r2SCAN+rVV10 gives the reaction H* + H* → H2(g) (recombinative desorption) at neighbouring atoms of two dimers in one row (Si-H and Ge-H) on otherwise clean Si0.5Ge0.5(001)-2×1, strained to the lattice of Si (−2.0%) (2.36 nm² cell) (remark: one random arrangement of the alloy) a ΔZPE‡ of -0.10 eV and a zero-point energy correction to the reaction energy to the separated products of -0.15 eV.